First-principles data

When an O vacancy with added N near the interface of amorphous Al2O3 on amorphous InGaZn4O7 (1.9 Å into the amorphous Al2O3 from interface 1) is calculated with HISS (remark: one site in one model; a metastable level in HSE06; includes a wider rearrangement of the stack; its depth differs with its charge; the same calculation in HSE06 missed its lab check), the transition level above valence band of amorphous InGaZn4O7 (+3/+2) is 2.78 eV and the transition level above valence band of amorphous InGaZn4O7 (+2/+1) is 2.15 eV.

When O-vacancy defect near the interface of an amorphous HfO₂ film on amorphous InGaZn₄O₇ (5.4 Å into the amorphous HfO2 from interface 1, at a site bonded to 3 Hf) is calculated with TASK (remark: one site in one model; one charge is only metastable; the defect moves or rebonds away from this site; not converged with the cell's size; a lower structure may be missing; the same calculation in HSE06 missed its lab check), the transition level above valence band of amorphous InGaZn4O7 (+2/+1) is 5.01 eV and the transition level above valence band of amorphous InGaZn4O7 (+2/0) is 4.02 eV.